DFT-r2SCAN predicts that Ba3CaZn3 (space group Cmcm) has a formation energy from the elements of -0.12 eV atom⁻¹.